CrMnAs2 (Pmn2_1), +1% (100) biaxial strain by r2SCAN -> magnetic moment 1.09 Bohr magnetons per atom
Sc3Ag3MnSe8 (R-3m) by HSE06 -> magnetic moment 0.20 Bohr magnetons per atom
V6AlGa (P-4m2), -1% (001) biaxial strain by PBEsol -> magnetic moment 0.12 Bohr magnetons per atom
Gd3Pb7 (Cmmm) by r2SCAN -> magnetic moment 2.15 Bohr magnetons per atom
MgNi6Ga (P4/mmm) by HSE06 -> magnetic moment 0.32 Bohr magnetons per atom
VS3 (P-1) by HSE06+D3(BJ) -> magnetic moment 0.00 Bohr magnetons per atom
Pd3NiAu2 (P4/mmm), spins alternating (110) planes by MS-PBEl -> magnetic moment 0.00 Bohr magnetons per atom
Ru3Co (Immm) by r2SCAN -> magnetic moment 1.01 Bohr magnetons per atom
perovskite KNiF3 (Pm-3m), +1.5% biaxial strain in the (001) plane, other dimensions held by r2SCAN -> magnetic moment 0.00 Bohr magnetons per atom
Tl2CrFCl3 (Immm) by HSE06 -> magnetic moment 0.57 Bohr magnetons per atom
MnRh2S4 (Fd-3m) by LDA (VWN) -> magnetic moment 0.00 Bohr magnetons per atom
wolframite-type NiMoO4 (P2/c), -1% biaxial strain in the (001) plane by r2SCAN -> magnetic moment 0.33 Bohr magnetons per atom
CrPt9Au2 (P4/mmm) by r2SCAN -> magnetic moment 0.29 Bohr magnetons per atom
RbVOI4 (C2/m) by rev-vdW-DF2 -> magnetic moment 0.07 Bohr magnetons per atom
Co2Ag2Cu3 (Cm) by HSE06 -> magnetic moment 0.58 Bohr magnetons per atom
NaGdO2 (R-3m) by HLE17 -> magnetic moment 1.75 Bohr magnetons per atom